## cobalt(II) carbonate (CoCO$_{3}$) [R$\bar{3}$c], reaction: cathode_Li
the RPA on a reaction (on r2SCAN's orbitals) results
RPA average voltage vs. Li down to 1.5 V: 2.64 V

## CaBi(PO4)Cl2 [P-1], reaction: cathode_Li
the RPA on a reaction (on r2SCAN's orbitals, with some energies from r2SCAN+rVV10) results
remark: from its rivals
RPA average voltage vs. Li down to 1.5 V: 2.78 V

## tin(II) chloride phosphate (Sn$_{2}$(PO$_{4}$)Cl) [P$\bar{1}$]
the RPA on a reaction (on r2SCAN's orbitals, with some energies from r2SCAN+rVV10) results
remark: from its rivals
RPA average voltage vs. Li down to 1.5 V: 2.60 V

## Sn(PO$_{4}$)Cl [C2/c], reaction: cathode_Li
the RPA on a reaction (on r2SCAN's orbitals, with some energies from r2SCAN) results
remark: from its rivals
RPA average voltage vs. Li down to 1.5 V: 2.79 V